Calculated properties

According to r²SCAN, monoclinic La-Co-Ni compound La8Co3Ni2 in C2/m, #12 has an average La Bader charge of 0.92 e, an average Co Bader charge of -1.49 e and an average Ni Bader charge of -1.43 e.